DFT results

CGaHf₂ in R-3m, -0.75% axial strain in the [11-20] direction
functional: HISS
electronic DOS in a window of about ±0.2 eV centered on the Fermi energy: 0.218 states/eV per atom
avg. Fermi velocity vF: 6.900 10⁵ m/s
strain energy: 0.801 meV/atom
σ_uniaxial (tensile > 0): -2.117 GPa

BaTiF6 in Cmme
functional: DFT-r2SCAN
remark: without LO-TO splitting
highest Γ-point phonon frequency: 581 cm^-1